First-principles data

Calculations on ZnIn2GeP4 (space group I-42m) with r2SCAN yield a density of 4.49 g/cm³, an energy above competing phases of 30 meV/atom and a cohesive energy of 3.27 eV/atom.